DFT results

1. tetragonal Ru2Al3 [I4/mmm, no. 139], structure type Os2Al3, shear plane (110), shear direction [1-10], other σij = 0: r2SCAN normal strain εn across the shear plane at γ = 18.6% 1.8 %, normal strain εn across the shear plane at γ = 19.2% 1.9 %, normal strain εn across the shear plane at γ = 20.1% 2.0 %, normal strain εn across the shear plane at γ = 21% 2.1 %